Within r2SCAN+rVV10, an Al atom (in C2H6AlO; bonded to O and C, and to 2 O of the surface) of the adsorbed product of the step O-AlEt2* + H2O → O-AlEt(OH)* + C2H6 (earlier: AlEt3 monomer binds at O-H and loses Et as C2H6) on (101) surface of α-cristobalite SiO2 with a single-silanol density of 4.9 nm⁻² (surface concentration Γ = 0.61 nm⁻²) (remark: the product may have lower forms) is found to have a d(Al–O) of 1.74 Å, a d(Al–C) of 1.95 Å, a shortest Al(adsorbate)–O(surface) bond length of 1.73 Å, a maximum Al–O bond distance to the substrate of 1.99 Å and a height z (z = 0 at the top heavy atom of the adsorbate-free surface) of 0.9 Å.